Ba2Pt9Ga16 (Immm) by r2SCAN → average Bader volume of Ba 24.1 Å3, average Bader volume of Pt 23.1 Å3, average Bader volume of Ga 14.1 Å3